First-principles data

We ran SevenNet-0 (machine-learned potential) on YScIn2O6 [R3] and found that its ScInO3–YInO3 mixing energy (R3c endmembers as reference) is 6.135 meV/atom.